- Cu3Mn3Te8 (space group R-3m): r²SCAN minimum site-exchange energy of two unlike atoms 0.11 eV
- Be2CdSe3 (space group #43), face: (1 0 0), atoms: as cut: a search for surface states (r2SCAN) computed part of the energy gap E_g taken up by surface states 0.70 eV, computed band gap narrowing due to occupied surface states 0.00 eV, computed extent of unoccupied surface states into the band gap 0.70 eV